Simulation summary

formula  case  functional  remark  result
elementary step Al(CH3)ClF* → Al(CH3)F* + Cl* on D0₂₃-type ZrAl3(110) with Al termination  -  r²SCAN+rVV10//rev-vdW-DF2  this method puts whole depositions too far uphill  Δ_rE for separately adsorbed species 0.07 eV
hydroxylated α-Al2O3(0001) with 15.3 bridging OH/nm²  reaction O-H* + O-SiH2(NEt2)* → (O)2SiH2* + HNEt2 (later ligand exchange; following O-H* + SiH2(NEt2)2 → O-SiH2(NEt2)* + HNEt2; the grafted Si is bonded to one O of the surface), 1.37 nm² cell  RPBE//r²SCAN+rVV10  not checked against measurements  overall reaction energy to separated products, best site found -0.49 eV
SrTiO3 glass  reaction Ti-O + H2 → Ti-H + H-O of one molecule with one Ti-O bond, at one 1.79 Å bond picked for a low transition state, with the attacked Ti bonded to 5 O, and the leaving O to 1 Ti and 3 Sr at angles of 108°, 119° and 131° to the bond  r²SCAN on r²SCAN+rVV10 geometries  the same calculation in r2SCAN+rVV10 missed its lab check on reaction energies; a learned potential made the glass; other bonds change too; the search is unsure in glasses with a metal; reducing the cations instead may be far more favourable; the attacked bond doesn't fully break  E(product) − E(empty glass) − E(free molecule) 0.38 eV
CH3CH2I* → CH3CHI* + H* step on an Rh(111) slab with 2.5 Me-amd per nm² already adsorbed  1.57 nm² cell, Me-amd: N,N'-dimethylacetamidinate  optB88-vdW//rev-vdW-DF2  not checked against measurements  Δ_rE for separately adsorbed species 0.67 eV
Ge(111):H with one H per top Ge  etch step (*Ge)SiI3 + I(g) → *Ge• + SiI4(g) (I• breaking the last Si-Ge back bond, from the Si side), 1.25 nm² cell  r²SCAN+rVV10  not checked against measurements; its electronic state is in doubt; without the halogen atom's spin-orbit coupling  overall reaction energy, separated reactants to separated products -0.30 eV; reaction energy to the adsorbed products, referenced to the separated reactants, excluding desorption -0.71 eV
reaction Ni(CO)* → Ni* + CO* on Ni-terminated δ-Ni2Si(100) (axes b < a < c) precovered with 15.3 Si per nm²  1.05 nm² cell  RPBE//rev-vdW-DF2  this method puts whole depositions too far uphill; the surface itself rearranges  Δ_rE for separately adsorbed species 1.10 eV
reaction Hf(NH2)Cp2Cl* → Hf(NH2)Cp2* + Cl* on Hf/N-terminated HfN(100)  -  RPBE//rev-vdW-DF2  this method puts whole depositions too far uphill  Δ_rE for separately adsorbed species -0.15 eV
the reaction Al(C2H5)(acac)* → Al(acac)* + C2H5* on Al/Ru-terminated RuAl(110)  acac: acetylacetonate  RPBE//rev-vdW-DF2  this method puts whole depositions too far uphill  Δ_rE for separately adsorbed species -0.58 eV
the reaction AlH2(acac)* → AlH(acac)* + H* on Al/Cu-terminated η2-CuAl(001) (axes b < c < a)  acac: acetylacetonate  optB88-vdW//rev-vdW-DF2  this method puts whole depositions too far uphill  Δ_rE for separately adsorbed species 0.05 eV
HCOOH(ads) → CHOH(ads) + O(ads) on Mo(321) at a CH2CHCH2 precoverage of 2.7 nm⁻²  1.11 nm² cell  RPBE//rev-vdW-DF2  not checked against measurements  Δ_rE for separately adsorbed species -0.93 eV
bare GaAs(110)  etch step *AsH2 + *AsH → *As + AsH3(g) (AsH3 forming from AsH2 and a neighbouring AsH; once the site has reacted with 3 HCl), 1.35 nm² cell  RPBE//r²SCAN+rVV10  not checked against measurements; other bonds change too; the initial surface may have a lower form  reaction energy (to the separated products, at the best site found) -0.21 eV
surface step CH2C(O)O* + O* → CHC(O)O* + OH* on the (100) face of iridium  -  optB88-vdW//rev-vdW-DF2  not checked against measurements  Δ_rE for separately adsorbed species -0.21 eV
ScF3(100) at its fivefold site  ligand transfer F* + Si(CH3)3(NMe2) → NMe2* + SiF(CH3)3, which hands NMe2 to a top Sc atom (originally bonded to 5 F), 1.62 nm² cell  ωB97M-V//r²SCAN+rVV10  not checked against measurements; the product has a lower form  overall reaction energy, separated reactants to separated products 0.87 eV; E_des of the gaseous product 1.31 eV
reaction Al(dmap)Cl* → Al(dmap)* + Cl* on Al-terminated Ni2Al3(10-11)  dmap: 1-dimethylamino-2-propoxide  optB88-vdW//rev-vdW-DF2  this method puts whole depositions too far uphill  Δ_rE for separately adsorbed species 0.08 eV
borophosphosilicate glass (Si28B6P4O75, B:P:Si = 3:2:14)  reaction P-O + CH3OH → P-OCH3 + H-O of one molecule with one P-O bond, at one 1.57 Å bond picked as typical, with the attacked P bonded to 4 O, and the leaving O to 1 P and 1 Si at an angle of 163° to the bond  r²SCAN on r²SCAN+rVV10 geometries  the same calculation in r2SCAN+rVV10 missed its lab check on reaction energies; the glass is a bond-switching model  E(product) − E(empty glass) − E(free molecule) 0.40 eV
H/Si(111) at a coverage of one H on every top-layer Si atom  etch step (*Si)GeF3 → *SiF + GeF2(g) (GeF2 leaving), 1.15 nm² cell  r²SCAN+rVV10  this method missed its lab check on desorption  reaction energy ΔE with the products at infinite separation 0.45 eV